Simulation summary

We ran r2SCAN+U on KCuO$_2$ in Pnma, #62 and found that its density ρ is 3.19 g/cm³ and its energy relative to competing phases is 25 meV per atom.
We ran hybrid DFT (HSE06) on Mg$_2$CdZnTe$_4$ in I$\bar{4}$, #82 and found that its calculated VBM–CBM gap is 2.53 eV.
We ran DFT (r2SCAN) on ZrCuGe$_2$ in P4/nmm, #129 and found that its ΔH$_f$ is -0.51 eV per atom.
We ran DFT (r2SCAN) on CsCuThSe$_2$S in Cmcm, #63 and found that its ΔH$_f$ is -1.62 eV per atom.
We ran derived from HSE06, and from the study of self-trapping (r2SCAN+rVV10, with the carrier's self-interaction removed), with any spin-orbit correction on TaVO$_5$ in Pnma, #62 and found that its calculated bandgap with any SOC correction, minus the depth of the electron polaron level is 2.47 eV.
When La2Pd6Be in Fm-3m is calculated with DFT (r2SCAN), the cell volume per atom is 17.7 Å^3/atom.
When SrAu2F8 in P2/c is calculated with r2SCAN+rVV10, the energy relative to competing phases is 23 meV per atom.
We ran DFT (r2SCAN) on KCuZrTeSe$_2$ in Pnma, #62 and found that its compression modulus is 31 GPa.
When CaTc$_2$Ge$_2$ in I4/mmm, #139 is calculated with DFT (r2SCAN), the net magnetic moment μ is 0.00 Bohr magnetons per atom.
When the (0 0 1) surface plane of IrPt$_3$Si$_2$ in I$\bar{4}$2d, #122 is calculated with DFT (r2SCAN), the surface energy is 2.12 J/m².
When the (0 1 0) surface plane of Ba$_2$GeSiN$_4$ in Cmc2$_1$, #36 is calculated with DFT (r2SCAN), the molecular H$_2$ adsorption energy (DFT, r2SCAN) is -0.12 eV.
We ran DFT (r2SCAN) on Ba3Y4O9 in R32 and found that its compression modulus is 110 GPa.
We ran DFT (r2SCAN) on RbSc2ThTe2 in P4/mmm and found that its ΔH$_f$ is -0.94 eV per atom.
When NaAlSnP$_2$ in R3m, #160 is calculated with r2SCAN+rVV10, the density ρ is 3.28 g/cm³, the energy relative to competing phases is 21 meV per atom and the cohesive energy is 3.59 eV per atom.
We ran hybrid DFT (HSE06) on Sr$_7$CuPd$_8$F$_{48}$ in P$\bar{1}$, #2 (remark: the magnetic order is undecided) and found that its largest site-resolved magnetic moment is 0.85 μB and its saturation magnetisation μ_0M_s is 0.01 T.
When Mg$_7$Cd$_3$Zn$_2$As$_8$ in Pmm2, #25 is calculated with DFT (r2SCAN), the ΔH$_f$ is -0.53 eV per atom.